DFT results

1. tetragonal In4 N2 P1 Sb1 [No. 115]: r²SCAN a-axis length 3.902 angstrom, length of lattice vector c 11.58 angstrom, theoretical density 6.025 g/cm3, mean NN distance 2.341 angstrom
2. LiRuBi2O6 [R3]: HSE06 (remark: not the ground state) formation energy from the elements -1.21 eV atom⁻¹